Computed values

Compound & Case & Theory & d$_{min}$(Er) at the lowest-energy domain-wall site [Å] & Bader partial charge of the erbium atom at its most favorable site at the domain wall [e] & Shortest bond distance around Er in the more stable domain [Å] & Q$_B$(Er), lower-energy domain [e] \\
\hline
Er substituting for Hf at the 180° domain wall on (010) in ferroelectric orthorhombic (Pca2_1) Hf$_{0.5}$Zr$_{0.5}$O$_2$ & wall: locally Pbca with tetragonal pattern reversed and polar layers in register, cation order: alternating planes along c, charge: -1, defect position: (0, 0, 0) in nonpolar parent cell, wall area per defect: 53 Å² & r2SCAN+rVV10 & 2.16 & 2.21 & 2.15 & 2.21 \\